{"formula": "bare Cu(111) substrate", "case": "ordered monolayer of the amine C6H7N (R-NH2 → RNH2*, R = phenyl), 3.64 molecules per nm², 1 per cell", "xc": "rev-vdW-DF2", "remark": "not checked against measurements", "average reaction energy per adsorbate (uncoated surface and gas as reference, negative = favourable) [eV]": -0.86, "reaction energy per unit area relative to the uncoated surface and gas-phase molecules (negative = favorable) [eV/nm²]": -3.1, "work function of the bare surface [eV]": 5.07}
{"formula": "β-Si3N4(0001) (6.0 OH/nm², 6.0 NH/nm²)", "case": "ordered monolayer of the aminosilane C15H35NSi (O-H* + R-SiMe2(NMe2) → O-SiMe2R* + HNMe2, R = undecyl), 2 molecules per nm², 1 per cell", "xc": "rev-vdW-DF2", "remark": "not checked against measurements", "average reaction energy per adsorbate (uncoated surface and gas as reference, negative = favourable) [eV]": -1.54, "reaction energy per unit area relative to the uncoated surface and gas-phase molecules (negative = favorable) [eV/nm²]": -3.1}
{"formula": "bare wurtzite ZnO(10-10)", "case": "ordered monolayer of the phosphonic acid C8H19O3P (R-PO(OH)2 → RPO3H* + H*, R = octyl, H* on a surface anion), 3.98 molecules per nm², 2 per cell", "xc": "optB88-vdW on rev-vdW-DF2 geometries", "remark": "not checked against measurements; a proton has passed between the heads, so the equation gives their average form", "average reaction energy per adsorbate (uncoated surface and gas as reference, negative = favourable) [eV]": -3.87}
{"formula": "HfO2(-111) (monoclinic, clean surface)", "case": "ordered monolayer of the amine C12H27N (R-NH2 → RNH2*, R = dodecyl), 4.58 molecules per nm², 2 per cell", "xc": "BEEF-vdW on rev-vdW-DF2 geometries", "remark": "not checked against measurements", "average reaction energy per adsorbate (uncoated surface and gas as reference, negative = favourable) [eV]": -1.20}
{"formula": "bare α-Al2O3(0001)", "case": "ordered monolayer of the thiol C6HF5S (R-SH → RS* + H*, R = pentafluorophenyl, H* on a surface anion), 2.04 molecules per nm², 2 per cell", "xc": "BEEF-vdW on rev-vdW-DF2 geometries", "remark": "not checked against measurements; a surface atom has sunk, which raises the work function, and another form may be as low", "average reaction energy per adsorbate (uncoated surface and gas as reference, negative = favourable) [eV]": -1.82}
{"formula": "bare Au(111) substrate", "case": "ordered monolayer of the carboxylic acid C13H26O2 (R-COOH → RCOO* + ½ H2, R = dodecyl), 3.92 molecules per nm², 2 per cell", "xc": "BEEF-vdW on rev-vdW-DF2 geometries", "remark": "not checked against measurements; without the herringbone reconstruction", "average reaction energy per adsorbate (uncoated surface and gas as reference, negative = favourable) [eV]": -0.02, "work function of the bare surface [eV]": 5.39}
{"formula": "bare Mo(110) substrate", "case": "ordered monolayer of the carboxylic acid C7H6O2 (R-COOH → RCOO* + ½ H2, R = phenyl), 3.58 molecules per nm², 1 per cell", "xc": "rev-vdW-DF2", "remark": "not checked against measurements; a carboxylate has bent over, and binds through its carbon too", "average reaction energy per adsorbate (uncoated surface and gas as reference, negative = favourable) [eV]": -2.63, "reaction energy per unit area relative to the uncoated surface and gas-phase molecules (negative = favorable) [eV/nm²]": -9.4}
{"formula": "bare Co(0001) substrate", "case": "ordered monolayer of the phosphonic acid C8H19O3P (R-PO(OH)2 → RPO3H* + ½ H2, R = octyl), 3.81 molecules per nm², 1 per cell", "xc": "BEEF-vdW on rev-vdW-DF2 geometries", "remark": "not checked against measurements", "average reaction energy per adsorbate (uncoated surface and gas as reference, negative = favourable) [eV]": -1.49, "work function of the bare surface [eV]": 5.14}